DFT results

According to r2SCAN+rVV10, FeCuSr2O4 in P4/mmm, tetragonal has a V/N of 14.5 Å3/atom.